Simulation summary

At the transition-state theory with Eckart tunneling on PBE0-D3(BJ)//ωB97X-D3(BJ) level, the gas-phase protolysis Co(tmeda)Cl2 + HI → Co(tmeda)ClI + HCl (tmeda: tetramethylethylenediamine) (remark: the same calculation in ωB97M-V missed its lab check on rates) shows a log10 of the rate constant in cm³ molecule⁻¹ s⁻¹ (100 °C, high-pressure limit) of -13.1, a log10 of the rate constant in cm³ molecule⁻¹ s⁻¹ (200 °C, high-pressure limit) of -13.3, a log10 of the rate constant in cm³ molecule⁻¹ s⁻¹ (300 °C, high-pressure limit) of -13.4 and a log10 of the rate constant in cm³ molecule⁻¹ s⁻¹ (400 °C, high-pressure limit) of -13.4. At the transition-state theory with Eckart tunneling on ωB97M-V//ωB97X-D3(BJ) level, gas-phase silyl group transfer between Zn(CH<sub>3</sub>)<sub>2</sub> and SiH<sub>4</sub> producing Zn(SiH<sub>3</sub>)(CH<sub>3</sub>) and CH<sub>4</sub> (remark: not checked against measurements) shows a log10 of the rate constant in cm³ molecule⁻¹ s⁻¹ (100 °C, high-pressure limit) of -37.4, a log10 of the rate constant in cm³ molecule⁻¹ s⁻¹ (200 °C, high-pressure limit) of -32.2, a log10 of the rate constant in cm³ molecule⁻¹ s⁻¹ (300 °C, high-pressure limit) of -28.6 and a log10 of the rate constant in cm³ molecule⁻¹ s⁻¹ (400 °C, high-pressure limit) of -26.0. According to transition-state theory with Eckart tunneling on CCSD(T)//ωB97X-D3(BJ), the gas-phase silylation AlH(CH3)2 + Si2H6 → AlH(SiH3)(CH3) + SiH3CH3 (remark: not checked against measurements) has a log10 of the rate constant in cm³ molecule⁻¹ s⁻¹ (100 °C, high-pressure limit) of -35.1, a log10 of the rate constant in cm³ molecule⁻¹ s⁻¹ (200 °C, high-pressure limit) of -30.9, a log10 of the rate constant in cm³ molecule⁻¹ s⁻¹ (300 °C, high-pressure limit) of -28.1 and a log10 of the rate constant in cm³ molecule⁻¹ s⁻¹ (400 °C, high-pressure limit) of -26.1. At the transition-state theory with Eckart tunneling on ωB97M-V//ωB97X-D3(BJ) level, the gas-phase ligand exchange SiH(N(CH3)2)3 + AlH3 → SiH2(N(CH3)2)2 + AlH2(N(CH3)2) (remark: not checked against measurements; overstated, as the saddle lies below the reactants) shows a log10 of the rate constant in cm³ molecule⁻¹ s⁻¹ (100 °C, high-pressure limit) of -9.4, a log10 of the rate constant in cm³ molecule⁻¹ s⁻¹ (200 °C, high-pressure limit) of -9.8, a log10 of the rate constant in cm³ molecule⁻¹ s⁻¹ (300 °C, high-pressure limit) of -10.6 and a log10 of the rate constant in cm³ molecule⁻¹ s⁻¹ (400 °C, high-pressure limit) of -11.1. According to transition-state theory with Eckart tunneling on PW6B95-D3(BJ)//ωB97X-D3(BJ), the gas-phase abstraction Ni(tmeda)Cl2 + CH3 → Ni(tmeda)Cl + CH3Cl (tmeda: tetramethylethylenediamine) (remark: not checked against measurements; spin-contaminated; a far lower saddle may exist) has a log10 of the rate constant in cm³ molecule⁻¹ s⁻¹ (100 °C, high-pressure limit) of -21.6, a log10 of the rate constant in cm³ molecule⁻¹ s⁻¹ (200 °C, high-pressure limit) of -20.0, a log10 of the rate constant in cm³ molecule⁻¹ s⁻¹ (300 °C, high-pressure limit) of -18.9 and a log10 of the rate constant in cm³ molecule⁻¹ s⁻¹ (400 °C, high-pressure limit) of -18.1. According to transition-state theory with Eckart tunneling on r²SCAN-D4//ωB97X-D3(BJ), the gas-phase reaction NbI<sub>5</sub> + N<sub>2</sub>H<sub>4</sub> → Nb(NH<sub>2</sub>NH)I<sub>4</sub> + HI (remark: the same calculation in ωB97M-V missed its lab check on rates; overstated, as the saddle lies below the reactants) has a log10 of the rate constant in cm³ molecule⁻¹ s⁻¹ (100 °C, high-pressure limit) of -9.6, a log10 of the rate constant in cm³ molecule⁻¹ s⁻¹ (200 °C, high-pressure limit) of -10.6, a log10 of the rate constant in cm³ molecule⁻¹ s⁻¹ (300 °C, high-pressure limit) of -11.5 and a log10 of the rate constant in cm³ molecule⁻¹ s⁻¹ (400 °C, high-pressure limit) of -12.1. According to transition-state theory with Eckart tunneling on PW6B95-D3(BJ)//ωB97X-D3(BJ), the gas-phase ligand exchange Pt(MeCp)(CH3)3 + AlCl3 → Pt(CH3)3Cl + Al(MeCp)Cl2 (remark: not checked against measurements; in ωB97M-V at 300 °C it's limited by the products' separation, so only an upper bound; overstated, as the saddle lies below the reactants) has a log10 of the rate constant in cm³ molecule⁻¹ s⁻¹ (100 °C, high-pressure limit) of -20.1, a log10 of the rate constant in cm³ molecule⁻¹ s⁻¹ (200 °C, high-pressure limit) of -17.6, a log10 of the rate constant in cm³ molecule⁻¹ s⁻¹ (300 °C, high-pressure limit) of -16.0 and a log10 of the rate constant in cm³ molecule⁻¹ s⁻¹ (400 °C, high-pressure limit) of -14.9. At the transition-state theory with Eckart tunneling on ωB97M-V//ωB97X-D3(BJ) level, the gas-phase reaction Ru(C2H5)Cp(CO) + Si(NH2)4 → RuH(NHSi(NH2)3)(C2H5)Cp(CO) (second reactant: a molecular model of an amino group; surface modeled: silicon nitride) (remark: not checked against measurements) shows a log10 of the rate constant in cm³ molecule⁻¹ s⁻¹ (100 °C, high-pressure limit) of -27.9, a log10 of the rate constant in cm³ molecule⁻¹ s⁻¹ (200 °C, high-pressure limit) of -25.3, a log10 of the rate constant in cm³ molecule⁻¹ s⁻¹ (300 °C, high-pressure limit) of -23.5 and a log10 of the rate constant in cm³ molecule⁻¹ s⁻¹ (400 °C, high-pressure limit) of -22.3. According to transition-state theory with Eckart tunneling on PBE0-D3(BJ)//ωB97X-D3(BJ), the gas-phase reaction WCl5 + SiH(OSiH3)3 → W(Si(OSiH3)3)Cl4 + HCl (second reactant: a molecular model of a hydride; surface modeled: silica) (remark: not checked against measurements; another of the model's groups binds in the highest saddle, which may lie too low; strong spin-orbit coupling is left out) has a log10 of the rate constant in cm³ molecule⁻¹ s⁻¹ (100 °C, high-pressure limit) of -28.3, a log10 of the rate constant in cm³ molecule⁻¹ s⁻¹ (200 °C, high-pressure limit) of -25.6, a log10 of the rate constant in cm³ molecule⁻¹ s⁻¹ (300 °C, high-pressure limit) of -23.8 and a log10 of the rate constant in cm³ molecule⁻¹ s⁻¹ (400 °C, high-pressure limit) of -22.4. According to transition-state theory with Eckart tunneling on r²SCAN-D4//ωB97X-D3(BJ), the gas-phase oxidative addition Ru(Me-amd)2(CO) + H2O → RuH(Me-amd)2(OH)(CO) (Me-amd: N,N'-dimethylacetamidinate) (remark: the same calculation in ωB97M-V missed its lab check on rates; part of the path wasn't followed, so the barrier may be higher; may be far slower at low pressure) has a log10 of the rate constant in cm³ molecule⁻¹ s⁻¹ (100 °C, high-pressure limit) of -21.9, a log10 of the rate constant in cm³ molecule⁻¹ s⁻¹ (200 °C, high-pressure limit) of -20.2, a log10 of the rate constant in cm³ molecule⁻¹ s⁻¹ (300 °C, high-pressure limit) of -19.0 and a log10 of the rate constant in cm³ molecule⁻¹ s⁻¹ (400 °C, high-pressure limit) of -18.2. According to transition-state theory with Eckart tunneling on PBE0-D3(BJ)//ωB97X-D3(BJ), the ligand-exchange pathway from TaCl<sub>5</sub> + SiH<sub>2</sub>Cl<sub>2</sub> to TaHCl<sub>4</sub> + SiHCl<sub>3</sub> in the gas phase (remark: not checked against measurements) has a log10 of the rate constant in cm³ molecule⁻¹ s⁻¹ (100 °C, high-pressure limit) of -23.6, a log10 of the rate constant in cm³ molecule⁻¹ s⁻¹ (200 °C, high-pressure limit) of -21.8, a log10 of the rate constant in cm³ molecule⁻¹ s⁻¹ (300 °C, high-pressure limit) of -20.6 and a log10 of the rate constant in cm³ molecule⁻¹ s⁻¹ (400 °C, high-pressure limit) of -19.7. At the transition-state theory with Eckart tunneling on PW6B95-D3(BJ)//ωB97X-D3(BJ) level, the gas-phase reaction In(CH<sub>3</sub>)<sub>3</sub> + HI → In(CH<sub>3</sub>)<sub>2</sub>I + CH<sub>4</sub> (remark: the same calculation in ωB97M-V missed its lab check on rates) shows a log10 of the rate constant in cm³ molecule⁻¹ s⁻¹ (100 °C, high-pressure limit) of -15.0, a log10 of the rate constant in cm³ molecule⁻¹ s⁻¹ (200 °C, high-pressure limit) of -14.7, a log10 of the rate constant in cm³ molecule⁻¹ s⁻¹ (300 °C, high-pressure limit) of -14.5 and a log10 of the rate constant in cm³ molecule⁻¹ s⁻¹ (400 °C, high-pressure limit) of -14.3.